formula; symmetry; system; theory; remark; result
rhombohedral LaAlO3; -; O vacancy defect, total magnetic moment 1 μB for q = +1 and 0 μB for q = 0; DD-r2SCAN; -; "total mass-weighted distortion ΔQ (+1/0) 1.97 amu^½ Å; peak atomic displacement for the +1/0 charge-state pair 0.09 Å"
bare ruthenium (0001) substrate; -; "band of the C-H stretch of CH3 bonded to N (the 2nd highest in wavenumber of 7 such; 2 modes per cell) at the reacting site after the step Ta(NMe2)5 → Ta(NMe2)4* + NMe2*, simulation cell of 1.0 nm²"; PBEsol; "such values missed their lab check in r2SCAN+rVV10; another conformer than in r2SCAN+rVV10; the product may have lower forms"; intensity-weighted ⟨ν̃_harm⟩ 3036 cm-1
4H-SiC(000-1) with one H on each top C atom; -; removal of one surface atom as Si(g), cell area 0.98 nm²; rev-vdW-DF2//r2SCAN+rVV10; "not checked against measurements; an upper bound; on the hexagonally stacked one of this polytype's two terraces"; minimum removal energy over the sites sampled, any ligands coming from the surface 12.36 eV
a-SiO2 on a-InGaZnO4 (model 2); -; "O atom (bonded to 1 H at 1.01 Å, 1 Ga at 1.89 Å and 1 In at 2.19 Å; bonded to the added H; 4.7 Å into the amorphous InGaZnO4 from the interface) at Al on Ga's site with added H (charge +1; 6.3 Å into the amorphous InGaZnO4 from the interface) in a stack"; HSE06 ΔSCF; "atoms' shifts narrowly missed their lab check; one small model of the interface; includes a wider rearrangement of the stack"; O 1s XPS peak shift toward higher binding energy from the average position inside the amorphous InGaZnO4 before the defect is introduced 1.41 eV
adsorbate-free Ir(111) surface; -; ordered monolayer of the alkyne C8H6 (R-C≡CH → RCC* + ½ H2, R = phenyl), surface density 3.93 molecules per nm², 2 in each cell; rev-vdW-DF2; this kind of calculation missed its lab check; monolayer thickness (top atom of the uncoated surface to top atom of the molecules, excluding H) 6.0 Å
OH-terminated amorphous InGaZnO4 (6.9 OH nm⁻²); -; band of the O-H stretch of OH bonded to two Zn (one mode per cell) at the reacting site before the step O-H* + Si(OEt)4 → O-Si(OEt)3* + EtOH, simulation cell of 1.2 nm²; r2SCAN+rVV10; "such values missed their lab check in r2SCAN+rVV10; one small patch, and a learned potential made the glass"; "harmonic vibrational frequency 3807 cm-1; anharmonic vibrational frequency in the Morse approximation 3618 cm-1; harmonic frequency with H replaced by D 2772 cm-1"
hexagonal GaN; -; interstitial Ta, net magnetization 1 μB (q = +2), 0 μB (q = +1), metastable geometry for q = +2; HSE06; the same atoms are lower as another defect; "transition level ε(+/2+) measured from the VBM 1.94 eV; transition level ε(+/2+) measured down from the CBM 1.27 eV"
bare NiAl(110); -; ordered monolayer of the alkyne C6H10 (R-C≡CH → RCC* + ½ H2, R = butyl), 3.46 molecules per nm², 2 per cell; optB88-vdW on rev-vdW-DF2 geometries; "not checked against measurements; noisy by about 0.05 eV"; work function of the unfunctionalized surface 4.89 eV
the transition state of the gas-phase protolysis Ta(NH2)2Br3 + NH3 → Ta(NH2)3Br2 + HBr; -; singlet path; ωB97X-D3(BJ); -; "r(Ta–Br) for the bond being broken 3.96 Å; MBO(Ta–Br) for the breaking bond 0.08; r(H–N) for the bond being broken 1.50 Å; MBO(H–N) for the breaking bond 0.25; length of the developing tantalum–nitrogen bond 2.08 Å; BO_Mayer(Ta–N) of the forming bond 0.90"
ordered Hf0.5Zr0.5O2; Pc; C substituting for O neighboring Y substituting for Hf, polar orthorhombic phase, Hf and Zr in alternate (001) planes, charge -1, on the O site with 2 Hf at 2.12 to 2.24 Å and 2 Zr at 2.15 to 2.26 Å, atom: Hf with 6 O at 2.04 to 2.22 Å and 1 C at 2.12 Å, 2.1 Å from the defect; HSE06 ΔSCF on r2SCAN geometries; "such values missed their lab check, which had only other elements; the frozen core may make Hf's shifts 10 to 20% too large"; ΔE_B(Hf 4f) relative to the perfect crystal -1.03 eV
gas-phase ion-pair formation e⁻ + VEt3(OH) → VEt2(OH)⁺ (rearranged) + C2H5⁻ + e⁻; -; -; r2SCAN-D4//ωB97X-D3(BJ); not checked against measurements; 0 K thermochemical threshold energy 8.70 eV
ligand redistribution ScBr3(g) + Ga(CH3)3(g) → Sc(CH3)Br2(g) + Ga(CH3)2Br(g); -; -; PW6B95-D3(BJ)//ωB97X-D3(BJ); not checked against measurements; 298 K reaction enthalpy 56.5 kJ/mol
lone Mn atom on otherwise adsorbate-free θ-TaN(0001) with Ta as the outermost layer; -; unreacted with the surface; r2SCAN+rVV10; "this method missed its lab check; the program warned about an electronic state; the slab's magnetism may be an artefact"; binding energy relative to the free atom (positive = bound) 3.61 eV
sphalerite-structure GaN:(Ca,Sn) with 4.17 at.% Ca and 4.17 at.% Sn relative to all cations; -; zero external stress, random alloy modelled by one Ga44Ca2Sn2N48 SQS; LDA; not checked against measurements; relative energy with respect to the wurtzite phase 25.0 meV per formula unit
Ga on As's site near the interface of HfO2 on GaAs(110); -; 3.1 Å into the GaAs from interface 1, the upper (110) face of GaAs against HfO2, at a site bonded to 4 Ga; HSE06; "one site in one model; this method missed its lab check"; Fermi contact coupling of 69Ga at the atom carrying the most spin, charge state +1 -103.9 MHz
gaseous Ga(C5Me5); -; name: (pentamethylcyclopentadienyl)gallium; binary-encounter-Bethe (BEB) theory on G0W0 levels//ωB97X-D3(BJ); this method missed its lab check; peak electron-impact TICS 30.5 Å²
Si(CH3)2(OCH3)2···Al(CH3O)(CH3)2 product complex formed by gas-phase ligand exchange between Si(CH3)(OCH3)3 and Al(CH3)3; -; singlet spin state; ωB97X-D3(BJ); -; "d(Si–O) for the bond broken by the reaction 2.95 Å; Si-O Mayer bond order (bond broken by the reaction) 0.04; d(Al–C) for the bond broken by the reaction 4.00 Å; Al-C Mayer bond order (bond broken by the reaction) 0.00; distance between the Si and C atoms that become bonded in the reaction 1.84 Å; bond order (Mayer) of the Si–C bond formed on going from reactants to products 1.23"
silicon-rich amorphous SiN:H network in which H makes up 13% of the atoms (Si52N56H16 cell); -; reaction Si-N + HCl → Si-Cl + H-N of one molecule with one Si-N bond, single representative site, d(Si–N) = 1.75 Å, attacked Si coordination: 1 H + 3 N, leaving N coordination: 3 Si, ∠Si–N–Si = 108° and 133° to the breaking bond; r2SCAN on r2SCAN+rVV10 geometries; "barely checked against measurements; the glass is a bond-switching model; probably about 0.2 eV too low, to judge by coupled cluster on molecules; the highest of 2 saddles"; "energy of the transition state with respect to the separated reactants (free molecule and glass) 2.21 eV; activation energy relative to the molecule's lowest-energy state next to the bond 0.69 eV"
second intermediate in the aqueous cleavage of the Si-N bond of Si(OSiH3)3-NHSiH3 (a cluster model of silicon oxynitride) by water (helped by NH3); -; "3 further explicit waters, etchant at 1 mol/L, associative path; at this point: adduct"; ωB97M-V/SMD//B3LYP-D4; -; "Wiberg bond order between the central Si and the leaving N 0.74; IAO-derived charge of the silicon center 1.80 e; IAO partial charge of the leaving nitrogen atom -1.18 e"
N1 Nb2; P-31m; solute In atoms, chemical-potential range limited by precipitation of the pure elements or by vacancies forming spontaneously, without other compounds as competing phases; PBEsol on r2SCAN geometries; the same calculation in r2SCAN missed its lab check; "Nb-rich equilibrium activation enthalpy of diffusion via V_Nb, with its most stable site as the zero of energy 6.20 eV; N-rich equilibrium activation enthalpy of diffusion via V_Nb, with its most stable site as the zero of energy 4.59 eV"
hydroxylated (001) surface of anatase TiO2 with 4.7 terminal OH groups per nm²; -; "C atom (in CHO2; bonded to H and 2 O) of the adsorbed product of the step OH* + HCOOH → O2CH* + H2O, adsorption density 0.78 nm⁻²"; r2SCAN on r2SCAN+rVV10 geometries; "the real surface's full reconstruction is left out; the product may have lower forms"; ground-state Bader charge of C 1.66 e
aqueous conversion of [ReO3(C2H4NO2)(H2O)] (distorted octahedral, singlet, ligand bound by 1 amine N and 1 carboxyl O) to [ReO3(C2H4NO2)] (trigonal bipyramidal, singlet, ligand bound by 1 amine N and 1 carboxyl O); -; "balanced by liquid water; ligand, in any protonation state: glycinate"; PBE0-D3(BJ)/SMD//B3LYP-D4 with no outer waters; not checked against measurements; standard ΔG at 25 °C 8.8 kJ/mol
dissociative electron attachment to gas-phase HfCl3(NH3) giving HfCl2(NH3)⁻ (a weakly bound complex of fragments) + Cl; -; -; r2SCAN-D4//ωB97X-D3(BJ); "not checked against measurements; another form is lower in this method"; 0 K thermochemical threshold energy 4.96 eV
monoclinic ZrO2; P21/c; Mg substituting for Zr neighboring Nb substituting for Zr, defect charge of -1; r²SCAN; such values missed their lab check; O 1s BE(defective) − BE(pristine), initial state only, single atom, higher-valued of 2 kinds of site at 4.1 Å from the defect centre -0.14 eV